DFT results

crystal; space group; case; method; remark; result
monoclinic HfO2; P21/c; Sn on Hf's site next to Ta on Hf's site, net spin 1 μB at charge -2 and 2 μB at charge -3; HSE06; "the pair isn't bound at some charges; the host also self-traps holes; such energies were too low in their lab check"; Eem for hole capture at q = -3 (vertical, if radiative) 4.76 eV
the intermediate in the aqueous oxidation of the Si-Si bond of SiHF-Si on an edge of a ten-atom cage cut from silicon and capped with H, as on a (100) face (a cluster model of silicon) by ClO⁻; -; "3 further explicit waters, etchant at 1 mol/L, multistep oxidation; at this point: adduct"; B3LYP-D4/C-PCM; -; "r(Si–Si_leaving) 2.373 Å; new Si–O bond length 1.894 Å; angle of the new bond relative to the bond to the leaving group 84 degrees"